Calculated properties

crystal & system & functional & remark & result \\
\hline
Hf-doped SrZrO3 perovskite (6 Hf replacing Zr per 8 f.u.) & one quasi-random cell, stress-free, space group P21/m & DD-PBE0 on r2SCAN+rVV10 geometries & not checked against measurements & theoretical band gap 6.2 eV \\
H2O2/HCl oxidation of the Si-Si bond in SiH(OSiH3)(SiH3)-SiH3, a cluster model of the native oxide on silicon, in water & 3 further explicit waters, etchant at 1 mol/L, its parts already together, an alternative to the lowest path found, multistep oxidation & LC-ωPBE-D3(BJ)/SMD//B3LYP-D4 & this method missed its lab check & Gibbs energy barrier at 25 °C (largest rise from the reactants or any minimum reached first) 147.8 kJ/mol \\